Simulation summary

bare Ru(0001), surface Ru atom (bonded to H and 9 Ru; level with the adsorbate-free surface's top heavy atom; one of 2 alike) beside the adsorbed product of the step OMe* → H2C=O* + H* (earlier: OMe is adsorbed alone), coverage 0.99 per nm² / r2SCAN on r2SCAN+rVV10 geometries (remark: the product may have lower forms) / Bader effective charge of ruthenium in the ground state 0.02 e / Ru Bader charge (core-hole state, incl. hole charge) -0.27 e